According to LDA (VWN), MgSc3Ag2 (P4/mmm) has a calculated band gap of 0.00 eV. According to GGA-PBEsol, ordered Mg0.5Hg0.5Te (#115) has a calculated band gap of 0.58 eV. At the HISS level, PbGe4 (#160) shows a calculated band gap of 0.00 eV. According to AM05, barium silicide (#194) has a calculated band gap of 0.00 eV. Measurements on BaSi2 (Pnma) find a band gap of 1.3 eV.